Computed values

r2SCAN+rVV10 gives In3Al2F9 (space group P63/m, No. 176) a crystal density of 3.41 g cm⁻³, a decomposition energy ΔEd (compound minus competing phases) of 103 meV/atom and an E_coh of 4.60 eV/atom. r2SCAN+rVV10 predicts that KAs (space group P212121, No. 19) has a crystal density of 3.10 g cm⁻³ and an E_coh of 2.58 eV/atom. r2SCAN+U predicts that MgNiSiO4 (space group Imma, No. 74) has a crystal density of 4.45 g cm⁻³ and a decomposition energy ΔEd (compound minus competing phases) of 30 meV/atom. r2SCAN+U predicts that Ni27Os2O30 (space group P-1) has a crystal density of 7.31 g cm⁻³ and a decomposition energy ΔEd (compound minus competing phases) of 89 meV/atom. r²SCAN gives Sc7Ge2B10Bi (space group P3m1) a crystal density of 4.98 g cm⁻³, a decomposition energy ΔEd (compound minus competing phases) of 119 meV/atom, an E_coh of 5.74 eV/atom and a N(EF) of 0.39 per eV per atom. r2SCAN+rVV10 gives RbAlTe2 (space group C2/c, No. 15) a crystal density of 4.13 g cm⁻³, a decomposition energy ΔEd (compound minus competing phases) of -90 meV/atom and an E_coh of 3.36 eV/atom. r²SCAN predicts that RbTbS2 (space group R-3m, No. 166) has a crystal density of 4.64 g cm⁻³ and a decomposition energy ΔEd (compound minus competing phases) of -197 meV/atom. r²SCAN predicts that CaTl2Sb2 (space group R-3m, No. 166) has a crystal density of 6.73 g cm⁻³, a decomposition energy ΔEd (compound minus competing phases) of 88 meV/atom, an E_coh of 2.64 eV/atom and a N(EF) of 0.15 per eV per atom. r²SCAN predicts that NiNbO4 (space group P-1, No. 2) has a crystal density of 5.73 g cm⁻³, a decomposition energy ΔEd (compound minus competing phases) of 72 meV/atom and an E_coh of 5.81 eV/atom. r²SCAN gives Zn4Be3Si3O13 (space group P-43n) a crystal density of 3.88 g cm⁻³, a decomposition energy ΔEd (compound minus competing phases) of 20 meV/atom and an E_coh of 5.50 eV/atom. r2SCAN+rVV10 predicts that K2HgTe (space group Fm-3m) has a crystal density of 4.90 g cm⁻³, a decomposition energy ΔEd (compound minus competing phases) of 3 meV/atom and an E_coh of 2.17 eV/atom. HSE06 gives Ca3BeV12O32 (space group Cm) a crystal density of 3.20 g cm⁻³ and a decomposition energy ΔEd (compound minus competing phases) of 51 meV/atom. r²SCAN gives Y3CuSb3 (space group P3m1) a crystal density of 6.20 g cm⁻³, a decomposition energy ΔEd (compound minus competing phases) of 75 meV/atom, an E_coh of 4.54 eV/atom and a N(EF) of 0.24 per eV per atom. PBEsol gives Sc2RuSi2 (space group P4/mbm, No. 127) a crystal density of 5.09 g cm⁻³, a decomposition energy ΔEd (compound minus competing phases) of 25 meV/atom and a N(EF) of 0.49 per eV per atom. r²SCAN gives Ba2P2Se6 (space group P21/c) a crystal density of 4.54 g cm⁻³, a decomposition energy ΔEd (compound minus competing phases) of -71 meV/atom and an E_coh of 3.81 eV/atom. r²SCAN predicts that Ca4Cd3ZnHf8O24 (space group Pmc21) has a crystal density of 7.89 g cm⁻³, a decomposition energy ΔEd (compound minus competing phases) of 15 meV/atom and an E_coh of 6.53 eV/atom. r2SCAN+rVV10 predicts that Sc2In2S (space group R-3m, No. 166) has a crystal density of 5.24 g cm⁻³, a decomposition energy ΔEd (compound minus competing phases) of 116 meV/atom, an E_coh of 4.40 eV/atom and a N(EF) of 0.55 per eV per atom. r2SCAN+rVV10 gives GaAsS4 (space group I-4, No. 82) a crystal density of 3.25 g cm⁻³, a decomposition energy ΔEd (compound minus competing phases) of 64 meV/atom and an E_coh of 3.41 eV/atom. r²SCAN predicts that Cu3SeCl2 (space group Imm2, No. 44) has a crystal density of 4.75 g cm⁻³, a decomposition energy ΔEd (compound minus competing phases) of 38 meV/atom, an E_coh of 3.25 eV/atom and a N(EF) of 0.51 per eV per atom. r2SCAN+rVV10 predicts that La3AsTe3 (space group P213, No. 198) has a crystal density of 6.73 g cm⁻³, a decomposition energy ΔEd (compound minus competing phases) of 17 meV/atom and an E_coh of 5.18 eV/atom. r2SCAN+rVV10 predicts that KInO2 (space group R-3m, No. 166) has a crystal density of 5.40 g cm⁻³, a decomposition energy ΔEd (compound minus competing phases) of -136 meV/atom and an E_coh of 4.20 eV/atom. r²SCAN gives W2CoIr3 (space group P21/m, No. 11) a crystal density of 19.68 g cm⁻³, a decomposition energy ΔEd (compound minus competing phases) of 48 meV/atom, an E_coh of 7.24 eV/atom and a N(EF) of 0.61 per eV per atom. r²SCAN predicts that Mn8Co6Si4Bi5 (space group Cmmm) has a crystal density of 8.37 g cm⁻³, a decomposition energy ΔEd (compound minus competing phases) of 306 meV/atom, an E_coh of 3.67 eV/atom and a N(EF) of 0.44 per eV per atom. r²SCAN predicts that MgSe2 (space group Pnnm, No. 58) has a crystal density of 4.34 g cm⁻³ and a decomposition energy ΔEd (compound minus competing phases) of 40 meV/atom.